DFT results

Formula & Symmetry & Case & Method & Remark & Isotropic ¹³C hyperfine coupling constant [MHz] & ¹³C anisotropic hyperfine parameter b (A∥ = a + 2b) [MHz] & Voronoi spin population of the atom [electrons] \\
\hline
cubic C & Fd-3m & substitutional Mg next to substitutional O, charge -1, spin 1/2, about Cs symmetry, nucleus: C with 3 C at 1.48 to 1.50 Å and 1 Mg at 2.55 Å, with the most spin & DD-PBE0 on HSE06 geometries & - & 140 & 76.6 & 0.647 \\
4H-SiC & P63mc & As on Si's site next to Si on C's site, 4H polytype, charge 0, spin 1/2, on the hexagonal site of C and the quasi-cubic site of Si, about Cs symmetry, nucleus: C with 4 Si at 1.87 to 1.90 Å, 3.38 Å from the atom with the most spin & PBEsol on HSE06 geometries & this charge is never the stable one & 35.8 & 0.39 & 0.009 \\